Sc₅Rh₆Cu [No. 71] by r2SCAN => C11 235 GPa, C12 121 GPa, C13 110 GPa, C22 226 GPa, C23 117 GPa, C33 235 GPa
SrAgGa [P-6m2] by r2SCAN => G 19.3 GPa, modulus of elasticity in tension 50.6 GPa, Poisson's ratio 0.31, ρ 5.70 g/cm^3, incompressibility K 40.3 GPa, universal elastic anisotropy index 0.65